Calculated properties

formula  space group  system  theory  mean Fermi velocity [10⁵ m/s]  energy relative to the unstrained cell [meV/atom]  uniaxial stress, positive in tension [GPa]
AgIn  P3m1, No. 156  +1.6% strain applied along the [0001] axis  SCAN  9.784  0.835  0.559